First-principles data

LaPd4Zn7Ga [#8], large pair separation; PET-OMAD-S (machine-learned potential) (remark: doubtful); interaction energy of the pair (negative for attraction) 0.004 eV
Fe3PtNi4 [#65]; PBEsol+DMFT; largest lasting moment of a d shell in the paramagnet 2.547 μB; largest instantaneous moment of a d shell 2.774 μB
L12 VPd3; PBEsol+DMFT; largest lasting moment of a d shell in the paramagnet 1.606 μB; largest instantaneous moment of a d shell 2.376 μB
MnPtPdNi5 [#123]; GGA-PBEsol; magnetic moment 0.74 μB/atom